Formula & System & Method & Remark & Initial-state O 1s core-level binding energy shift relative to the O average in the defect-free film [eV] & Initial-state O 1s core-level binding energy shift relative to the same atom in the defect-free structure [eV] \\
\hline
amorphous indium-gallium oxide (3:1 In:Ga) & O atom (bonded to 2 In and 1 Ga; 3.75 Å from the defect) at an O vacancy (charge +2; the missing O was bonded to 3 In and 1 Ga; nearest metals In at 1.9 Å, In at 2.2 Å, Ga at 2.4 Å, In at 2.6 Å and In at 3.3 Å) & r²SCAN & not checked against measurements; a learned potential made the glass; without the cell's charged background, about 0.2 eV higher per unit of positive charge; with the core hole its sign may differ & 0.18 & 0.43 \\
a-InGaZnO4 cooled at a rate of 270 × 10¹² K/s & O atom (bonded to 4 Zn; 3.09 Å from the defect) at an O vacancy with one H 4.0 Å away (charge +1; as H on metal; the missing O was bonded to 1 In and 2 Zn; the metals nearest to the vacant site are Zn at 1.8 Å, In at 2.2 Å, Zn at 2.3 Å, In at 2.8 Å and Ga at 3.1 Å) & r²SCAN & not checked against measurements; a learned potential made the glass; includes a lasting rearrangement of the glass; without the cell's charged background, about 0.2 eV higher per unit of positive charge; with the core hole its sign may differ & 0.10 & -0.34 \\
amorphous gallium-zinc oxide (5:1 Ga:Zn) & O atom (neighbours Ga at 1.84 Å (which has 4 O), Ga at 1.98 Å (4 O), Ga at 2.12 Å (5 O), Ga at 2.25 Å (5 O); 2.4 Å from the defect) at an O vacancy holding two H (charge 0; as two H on metals; the missing O was bonded to 3 Ga; nearest metals Ga at 1.7 Å, Ga at 1.9 Å, Ga at 2.1 Å, Zn at 2.9 Å and Ga at 3.0 Å) & r²SCAN & not checked against measurements; a learned potential made the glass; with the core hole its sign may differ & -0.48 & -0.48 \\
amorphous gallium-zinc oxide (1:1 Ga:Zn) & O atom (neighbours Ga at 1.82 Å (which has 4 O), Zn at 1.89 Å (3 O), Ga at 1.91 Å (4 O); 2.81 Å from the defect) at an O vacancy (charge 0; the missing O was bonded to 2 Ga and 1 Zn; nearest metals Zn at 1.4 Å, Ga at 1.7 Å, Ga at 3.0 Å, Ga at 3.1 Å and Ga at 3.4 Å) & r²SCAN & not checked against measurements; a learned potential made the glass; with the core hole its sign may differ & 0.39 & 0.56 \\
amorphous indium-zinc oxide (1:3 In:Zn) & O atom (bonded to 2 In and 2 Zn; 3.50 Å from the defect) at an O vacancy holding two H (charge 0; as two H on metals; the missing O was bonded to 4 Zn; nearest metals Zn at 1.7 Å, Zn at 2.0 Å, Zn at 2.5 Å, Zn at 3.1 Å and Zn at 3.4 Å) & r²SCAN & not checked against measurements; a learned potential made the glass; includes a lasting rearrangement of the glass; with the core hole its sign may differ & 0.37 & -0.02 \\
amorphous In-Ga oxide (In:Ga = 1:5) & O atom (bonded to 3 Ga; 3.86 Å from the defect) at an O vacancy with two H 3.9 and 4.1 Å away (charge 0; as two H on metals; the missing O was bonded to 3 Ga; the metals nearest to the vacant site are Ga at 2.1 Å, Ga at 2.1 Å, Ga at 2.8 Å, Ga at 2.9 Å and Ga at 2.9 Å) & r²SCAN & not checked against measurements; a learned potential made the glass; includes a lasting rearrangement of the glass; with the core hole its sign may differ & -0.17 & -0.20 \\
amorphous In-Zn oxide (In:Zn = 1:5) & O atom (bonded to 4 Zn; 3.14 Å from the defect) at an O vacancy (charge +2; the missing O was bonded to 2 In and 2 Zn; nearest metals In at 2.4 Å, In at 2.5 Å, Zn at 2.6 Å, Zn at 2.6 Å and Zn at 3.4 Å) & r²SCAN & not checked against measurements; a learned potential made the glass; without the cell's charged background, about 0.2 eV higher per unit of positive charge; with the core hole its sign may differ & 0.10 & 0.07 \\
amorphous 5:1:3 indium-gallium-zinc oxide & O atom (bonded to 1 In, 1 Ga and 1 Zn; 3.56 Å from the defect) at an O vacancy (charge +2; the missing O was bonded to 2 In and 1 Ga; nearest metals In at 1.4 Å, In at 2.5 Å, Zn at 2.9 Å, Ga at 3.0 Å and Zn at 3.3 Å) & r²SCAN & not checked against measurements; a learned potential made the glass; includes a lasting rearrangement of the glass; without the cell's charged background, about 0.2 eV higher per unit of positive charge; with the core hole its sign may differ & 0.47 & 0.14 \\
amorphous indium-gallium oxide (1:1 In:Ga) & O atom (bonded to 1 In and 1 Ga; to 1 In and 2 Ga without the defect; 2.92 Å from the defect) at interstitial H (charge -1; as H on metal; nearest metals Ga at 1.5 Å, Ga at 2.6 Å, Ga at 2.9 Å, In at 2.9 Å and Ga at 3.0 Å) & r²SCAN & not checked against measurements; a learned potential made the glass; usually not the lowest form at this charge; includes a lasting rearrangement of the glass; without the cell's charged background, about 0.2 eV higher per unit of positive charge; with the core hole its sign may differ & -0.95 & -0.72 \\
amorphous indium-zinc oxide (5:1 In:Zn) & O atom (bonded to 3 In; 3.69 Å from the defect) at an O vacancy holding one H (charge -1; as H on metal; the missing O was bonded to 4 In; nearest metals In at 1.9 Å, In at 2.0 Å, In at 2.3 Å, In at 2.9 Å and Zn at 3.7 Å) & r²SCAN & not checked against measurements; a learned potential made the glass; it may ionize in a larger cell; metals trap two of the electrons, and in HSE06 such forms are almost never as stable as charge +1; without the cell's charged background, about 0.2 eV higher per unit of positive charge; with the core hole its sign may differ & -0.35 & -0.39 \\
amorphous 10:1:1 indium-gallium-zinc oxide & O atom (bonded to 3 In and 1 Zn; to 3 In without the defect; 3.62 Å from the defect) at interstitial H (charge -1; as a hydroxyl; nearest metals Ga at 2.7 Å, Zn at 2.7 Å, In at 2.8 Å, In at 3.0 Å and In at 3.2 Å) & r²SCAN & not checked against measurements; a learned potential made the glass; it may ionize in a larger cell; metals trap two of the electrons, and in HSE06 such forms are almost never as stable as charge +1; includes a lasting rearrangement of the glass; without the cell's charged background, about 0.2 eV higher per unit of positive charge; with the core hole its sign may differ & -0.38 & -0.55 \\
amorphous 2:1:3 indium-gallium-zinc oxide & O atom (bonded to 2 In, 1 Ga and 1 Zn; to 1 In, 1 Ga and 1 Zn without the defect; 2.87 Å from the defect) at an O vacancy (charge +2; the missing O was bonded to 3 In and 1 Zn; nearest metals In at 2.3 Å, In at 2.3 Å, In at 2.4 Å, Zn at 2.8 Å and Zn at 3.3 Å) & r²SCAN & not checked against measurements; a learned potential made the glass; without the cell's charged background, about 0.2 eV higher per unit of positive charge; with the core hole its sign may differ & 0.07 & 0.02 \\
amorphous 3:2:1 indium-gallium-zinc oxide & O atom (bonded to 1 In, 1 Ga and 2 Zn; 2.75 Å from the defect) at interstitial H (charge -1; as H on metal; nearest metals Zn at 1.7 Å, Zn at 1.8 Å, Ga at 3.1 Å, Zn at 3.1 Å and Ga at 3.2 Å) & r²SCAN & not checked against measurements; a learned potential made the glass; usually not the lowest form at this charge; without the cell's charged background, about 0.2 eV higher per unit of positive charge; with the core hole its sign may differ & 0.09 & -0.11 \\
am-Ga2O3 & O atom (bonded to 3 Ga; 3.58 Å from the defect) at an O vacancy (charge +2; the missing O was bonded to 3 Ga; nearest metals Ga at 2.2 Å, Ga at 2.5 Å, Ga at 2.5 Å, Ga at 3.0 Å and Ga at 3.6 Å) & r²SCAN & not checked against measurements; a learned potential made the glass; without the cell's charged background, about 0.2 eV higher per unit of positive charge; with the core hole its sign may differ & -0.44 & -0.07 \\
amorphous indium-zinc oxide (1:2 In:Zn) & O atom (bonded to 4 Zn; to 5 Zn without the defect; 3.43 Å from the defect) at interstitial H (charge -1; as a hydroxyl; nearest metals Zn at 2.2 Å, Zn at 2.4 Å, Zn at 2.5 Å, Zn at 2.5 Å and Zn at 2.6 Å) & r²SCAN & not checked against measurements; a learned potential made the glass; it may ionize in a larger cell; metals trap two of the electrons, and in HSE06 such forms are almost never as stable as charge +1; includes a lasting rearrangement of the glass; without the cell's charged background, about 0.2 eV higher per unit of positive charge; with the core hole its sign may differ & 0.29 & 0.30 \\
amorphous gallium-zinc oxide (2:1 Ga:Zn) & O atom (bonded to 3 Ga; 3.17 Å from the defect) at an O vacancy (charge 0; the missing O was bonded to 2 Ga and 1 Zn; nearest metals Ga at 1.5 Å, Ga at 1.5 Å, Zn at 2.3 Å, Ga at 2.9 Å and Ga at 3.3 Å) & r²SCAN & not checked against measurements; a learned potential made the glass; with the core hole its sign may differ & 0.12 & 0.01 \\
amorphous In-Ga-Zn oxide (In:Ga:Zn = 5:1:6) & O atom (bonded to 3 In; to 3 In and 1 Zn without the defect; 2.77 Å from the defect) at an O vacancy holding one H (charge +1; as H on metal; the missing O was bonded to 3 In and 1 Zn; nearest metals Zn at 2.0 Å, In at 2.3 Å, In at 2.4 Å, In at 2.8 Å and In at 2.8 Å) & r²SCAN & not checked against measurements; a learned potential made the glass; without the cell's charged background, about 0.2 eV higher per unit of positive charge; with the core hole its sign may differ & 0.01 & -0.01 \\
amorphous 2:3:1 indium-gallium-zinc oxide & O atom (bonded to 2 In and 1 Ga; to 1 In and 2 Ga without the defect; 3.99 Å from the defect) at an O vacancy (charge +2; the missing O was bonded to 2 In, 1 Ga and 1 Zn; nearest metals In at 2.1 Å, Ga at 2.2 Å, In at 2.3 Å, Zn at 2.6 Å and In at 3.2 Å) & r²SCAN & not checked against measurements; a learned potential made the glass; without the cell's charged background, about 0.2 eV higher per unit of positive charge; with the core hole its sign may differ & -0.16 & -0.14 \\
amorphous gallium-zinc oxide (1:5 Ga:Zn) & O atom (bonded to 1 Ga and 3 Zn; 3.16 Å from the defect) at an O vacancy with one H 2.4 Å away (charge -1; as H on metal; the missing O was bonded to 4 Zn; the metals nearest to the vacant site are Zn at 1.6 Å, Zn at 1.6 Å, Zn at 1.8 Å, Zn at 2.3 Å and Zn at 3.2 Å) & r²SCAN & not checked against measurements; a learned potential made the glass; the structure isn't a minimum in HSE06; it may ionize in a larger cell; metals trap two of the electrons, and in HSE06 such forms are almost never as stable as charge +1; without the cell's charged background, about 0.2 eV higher per unit of positive charge; with the core hole its sign may differ & -0.06 & -0.28 \\
amorphous indium-zinc oxide (2:1 In:Zn) & O atom (bonded to 3 In and 1 Zn; 2.77 Å from the defect) at an O vacancy (charge +2; the missing O was bonded to 3 In; nearest metals In at 2.3 Å, In at 2.7 Å, In at 2.8 Å, Zn at 2.9 Å and Zn at 3.0 Å) & r²SCAN & not checked against measurements; a learned potential made the glass; includes a lasting rearrangement of the glass; without the cell's charged background, about 0.2 eV higher per unit of positive charge; with the core hole its sign may differ & 0.10 & 0.33 \\
amorphous 1:3:6 indium-gallium-zinc oxide & O atom (bonded to 1 Ga and 3 Zn; 3.17 Å from the defect) at an O vacancy holding two H (charge +2; as one H on metal and a hydroxyl; the missing O was bonded to 4 Zn; nearest metals Zn at 1.8 Å, Zn at 2.1 Å, Zn at 2.7 Å, Zn at 2.9 Å and Ga at 3.5 Å) & r²SCAN & not checked against measurements; a learned potential made the glass; without the cell's charged background, about 0.2 eV higher per unit of positive charge; with the core hole its sign may differ & 0.45 & 0.07 \\
amorphous 1:2:1 indium-gallium-zinc oxide & O atom (bonded to 2 In and 2 Ga; to 2 In and 1 Ga without the defect; 3.60 Å from the defect) at interstitial H (charge -1; as a hydroxyl; nearest metals In at 2.7 Å, In at 2.9 Å, Ga at 3.1 Å, Ga at 3.2 Å and In at 3.2 Å) & r²SCAN & not checked against measurements; a learned potential made the glass; metals trap two of the electrons, and in HSE06 such forms are almost never as stable as charge +1; includes a lasting rearrangement of the glass; without the cell's charged background, about 0.2 eV higher per unit of positive charge; with the core hole its sign may differ & 0.21 & 0.03 \\
amorphous 1:4:1 indium-gallium-zinc oxide & O atom (bonded to 2 Ga and 1 Zn; 2.66 Å from the defect) at interstitial H (charge -1; as H on metal; nearest metals Ga at 1.7 Å, Zn at 1.9 Å, Ga at 2.5 Å, Ga at 2.6 Å and Ga at 3.2 Å) & r²SCAN & not checked against measurements; a learned potential made the glass; usually not the lowest form at this charge; without the cell's charged background, about 0.2 eV higher per unit of positive charge; with the core hole its sign may differ & -0.63 & -0.25 \\
amorphous In-Ga-Zn oxide (In:Ga:Zn = 1:1:2) & O atom (bonded to 2 In, 1 Ga and 1 Zn; 2.92 Å from the defect) at an O vacancy (charge +2; the missing O was bonded to 1 In, 1 Ga and 1 Zn; nearest metals In at 2.2 Å, Ga at 2.3 Å, Zn at 2.4 Å, Zn at 3.2 Å and Zn at 3.3 Å) & r²SCAN & not checked against measurements; a learned potential made the glass; without the cell's charged background, about 0.2 eV higher per unit of positive charge; with the core hole its sign may differ & 0.63 & 0.37 \\